Calculated properties

| formula | system | theory | remark | result |
|---|---|---|---|---|
| Hf$_{0.5}$Zr$_{0.5}$O$_{2}$ (Pca2₁) doped with Ce at 6.25% of the cation sublattice | zero stress, single Hf$_{15}$Zr$_{15}$Ce$_{2}$O$_{64}$ SQS, single domain, axis 1 ∥ long axis, axis 3 ∥ P (fluorite reference) | r²SCAN+rVV10 | not checked against measurements | piezoelectric modulus d$_{33}$ -2.7 pm/V; piezoelectric modulus d$_{31}$ -2.3 pm/V; piezoelectric modulus d$_{32}$ -2.5 pm/V; piezoelectric modulus d$_{15}$ -2.3 pm/V; piezoelectric modulus d$_{24}$ 7.6 pm/V; effective d33,f of a film clamped by its substrate, along c -4.28 pm/V |
| polar o-phase of ZrO$_{2}$ (Pca2_1) with Sn substituting 6.25% of the cations and 1.56% of the O sites left vacant without charge compensation | zero stress, single Zr$_{30}$Sn$_{2}$O$_{63}$ SQS, single domain, axis 1 ∥ long axis, axis 3 ∥ P (fluorite reference) | LDA | not checked against measurements | piezoelectric modulus d$_{33}$ -3.2 pm/V; piezoelectric modulus d$_{31}$ -1.5 pm/V; piezoelectric modulus d$_{32}$ -3.5 pm/V; piezoelectric modulus d$_{15}$ -2.8 pm/V; piezoelectric modulus d$_{24}$ 8.9 pm/V; effective d33,f of a film clamped by its substrate, along c -4.92 pm/V |
| wurtzite Zn0.67Mg0.33O with Zr on 4.17% of the cation sites and compensating vacancies on 4.17% of the cation sites | stress-free, one quasi-random Zn28Mg16Zr2O48 cell, single domain | r2SCAN | the same calculation in r2SCAN+rVV10 missed its lab check | piezoelectric modulus d$_{33}$ 28.0 pm/V; piezoelectric modulus d$_{31}$ -10.6 pm/V; piezoelectric modulus d$_{15}$ -8.0 pm/V; effective d33,f of a film clamped by its substrate, along c 12.36 pm/V |
| ZrO$_{2}$:Mg (Pca2₁, 9.38% cation-site substitution, 4.69% of O sites vacant for charge balance) | zero stress, single Zr$_{29}$Mg$_{3}$O$_{61}$ SQS, single domain, axis 1 ∥ long axis, axis 3 ∥ P (fluorite reference) | PBEsol | not checked against measurements; a more distorted form of the stress-free polar phase is lower; functionals disagree widely | piezoelectric modulus d$_{33}$ -0.8 pm/V; effective d33,f of a film clamped by its substrate, along c -1.22 pm/V |
| HfO$_{2}$:Pb (Pca2₁, 3.12% cation-site substitution, 1.56% of O sites vacant for charge balance) | zero stress, single Hf$_{31}$PbO$_{63}$ SQS, single domain, axis 1 ∥ long axis, axis 3 ∥ P (fluorite reference) | HSE06 | not checked against measurements | piezoelectric modulus d$_{33}$ -1.4 pm/V; piezoelectric modulus d$_{31}$ -4.1 pm/V; piezoelectric modulus d$_{32}$ -2.0 pm/V; piezoelectric modulus d$_{15}$ -3.7 pm/V; piezoelectric modulus d$_{24}$ 5.4 pm/V; effective d33,f of a film clamped by its substrate, along c -3.11 pm/V |
| polar orthorhombic (Pca21) ZrO2 with Sn on 3.12% of the cation sites and uncompensated vacancies on 3.12% of the O sites | stress-free, one quasi-random Zr31SnO62 cell, single domain, axis 1 the long one and 3 along the polarization as counted from fluorite | LDA | not checked against measurements | piezoelectric modulus d$_{33}$ -4.2 pm/V; piezoelectric modulus d$_{31}$ -0.8 pm/V; piezoelectric modulus d$_{32}$ -4.1 pm/V; piezoelectric modulus d$_{15}$ -2.8 pm/V; piezoelectric modulus d$_{24}$ 9.4 pm/V; effective d33,f of a film clamped by its substrate, along c -5.93 pm/V |
| Ge-doped wurtzite GaN with Ge on 12.5% of cation sites and charge-compensating vacancies on 4.17% of cation sites | no applied stress, one SQS realization with cell contents Ga$_{40}$Ge$_{6}$N$_{48}$, uniformly poled (one domain) | r²SCAN+rVV10 | this method missed its lab check | piezoelectric modulus d$_{33}$ 2.9 pm/V; piezoelectric modulus d$_{31}$ -1.4 pm/V; piezoelectric modulus d$_{15}$ -3.4 pm/V; effective d33,f of a film clamped by its substrate, along c 2.18 pm/V |
| wurtzite GaN with 8.33% Mg and 8.33% Hf on the cation sublattice | no applied stress, one SQS realization with cell contents Ga$_{40}$Mg$_{4}$Hf$_{4}$N$_{48}$, uniformly poled (one domain) | r²SCAN+rVV10 | this method missed its lab check | piezoelectric modulus d$_{33}$ 5.4 pm/V; piezoelectric modulus d$_{31}$ -2.3 pm/V; piezoelectric modulus d$_{15}$ -3.5 pm/V; effective d33,f of a film clamped by its substrate, along c 3.85 pm/V |